Calculated properties

As measured, ZnSiO3 (phase not stated) has a formation enthalpy of -294.6 kcal/mol (298 K). According to vdW-DF, ZnSiO3 in R3c has a ΔH_f of -2.27 eV/atom. At the BEEF-vdW level, Sr4PdCu3 in Pmm2 shows a ΔH_f of -0.28 eV/atom.